First-principles data

rhombohedral Mg2Pt3Al2 (R-3m, rhombohedral); r²SCAN; field gradient Vzz (Mg): -1.35 ×10²¹ V/m²; field gradient's asymmetry (Mg): 0.00; quadrupole coupling size (Mg): 6.48 MHz; highest NQR line (Mg): 1.94 MHz; field gradient Vzz (Al): 2.45 ×10²¹ V/m²; field gradient's asymmetry (Al): 0.00
Sr2Cu6GaAl (R-3m); r²SCAN; field gradient Vzz (Sr): -3.85 ×10²¹ V/m²; field gradient's asymmetry (Sr): 0.01; quadrupole coupling size (Sr): 28.4 MHz; highest NQR line (Sr): 4.73 MHz; field gradient Vzz (Cu): -3.79 ×10²¹ V/m²; field gradient's asymmetry (Cu): 0.67
tetragonal CaNi5Ge3 (P4/mbm, tetragonal); r²SCAN; field gradient Vzz (Ca): -1.24 ×10²¹ V/m²; field gradient's asymmetry (Ca): 0.14; quadrupole coupling size (Ca): 1.22 MHz; highest NQR line (Ca): 0.261 MHz
Ca2MgPt2Sn3 (Cm); r²SCAN; field gradient Vzz (Mg): 1.69 ×10²¹ V/m²; field gradient's asymmetry (Mg): 0.28; quadrupole coupling size (Mg): 8.13 MHz; highest NQR line (Mg): 2.40 MHz